* cubic ceria, F in an interstitial position: HSE06 (remark: a lower state may be missing; the guest may have taken a host atom's site; this method missed its lab check) highest thermodynamically stable charge state 3 e
* SiF₃–CH₃ + OH⁻(aq) (Si–C cleavage, low-k SiCOH cluster model), no further explicit waters, etchant at 1 mol/L, associative path: DLPNO-CCSD(T)/CBS//B3LYP-D4 plus ωB97M-V/SMD solvation (remark: this method missed its lab check; the change with temperature is unreliable; with so few waters the separated reactants lie too high, so the etchant seems too reactive) log10 of the reaction rate per bond in 1/s from the Eyring equation at 80 °C with 1 M etchant -9.8
* In-Zn-O in the amorphous phase (In:Zn at. ratio 1:2), In atom (neighbours O at 2.11, 2.13, 2.13, 2.19, 2.19 and 2.52 Å; nearest metal Zn at 3.09 Å; 3.36 Å from the defect) at interstitial H (charge 0; as H on metal; nearest metals Zn at 1.7 Å, In at 2.4 Å, Zn at 2.8 Å, In at 2.9 Å and Zn at 3.1 Å): LAK on r²SCAN geometries (remark: a learned potential made the glass; the structure isn't a minimum in HSE06; this form is never the stable one in HSE06) N_s↑ − N_s↓ in the atom's PAW sphere -0.002 electrons, n_p↑ − n_p↓ within the atomic PAW sphere -0.002 electrons, d contribution to the atomic spin moment inside the PAW sphere 0.001 electrons
* dissociation of adsorbed N₂H₄ to adsorbed NH₂NH and H on Ru(0001) with 2.5 preadsorbed acetylacetonate ligands per nm², 1.59 nm² cell, acac: acetylacetonate: rev-vdW-DF2 (remark: the barrier may be too high, as the path starts above the reactants' lowest state) length of the breaking N-H bond in the transition state 1.41 Å, ν_imag of the transition state (magnitude, slab frozen) 1305 cm^-1, net Bader charge of the adsorbate at the transition state -0.04 e, ZPE correction to E_a,fwd -0.27 eV
* polar orthorhombic (Pca21) Hf₀.₅Zr₀.₅O₂, Hf₁₆Zr₁₆O₆₄ SQS (one configuration), (111) film strained biaxially by +1%, collective polarization reversal, anions crossing the cation planes, Pbcm-mediated: r2SCAN (remark: the same calculation in r2SCAN+rVV10 missed its lab check; real films switch at far lower fields) intrinsic switching field from the maximum slope of the energy path, forward 16.7 MV/cm, backward intrinsic coercive field (maximum-slope estimate from the switching path) 16.8 MV/cm
* amorphous InGaZnO4 of low density (5.24 g/cm³), Ga atom (bonded to 4 O; 3.23 Å from the defect) at interstitial H (charge +1; as a hydroxyl; nearest metals Zn at 2.4 Å, In at 2.6 Å, In at 2.9 Å, In at 3.1 Å and Ga at 3.2 Å): HSE06 on r²SCAN geometries (remark: such values missed their lab check; a learned potential made the glass) ⁷¹Ga quadrupole coupling C_Q (eQV_zz/h) 13.7 MHz
* single Mo adatom on the Mo_0.75Ti_0.25 surface alloy on Mo(110) (alloyed in the top layer only): transition-state theory on PBEsol with r²SCAN+rVV10's prefactor (remark: not checked against measurements; the added element's arrangement is assumed) single-path hopping rate in the most favourable direction at 25 °C 1.6e-07 s⁻¹, single-path hopping rate in the most favourable direction at 100 °C 0.0011 s⁻¹, single-path hopping rate in the most favourable direction at 250 °C 28 s⁻¹, single-path hopping rate in the most favourable direction at 400 °C 7800 s⁻¹
* rhombohedral Al₅Mo (#167), single Al self-diffusion hop by the vacancy mechanism, Al(12c) → Al(18e), jump distance 2.71 Å, fractional jump vector (0.34, 0, 0.08): RPBE (remark: not checked against measurements) forward hop barrier 0.60 eV, backward hop barrier 0.42 eV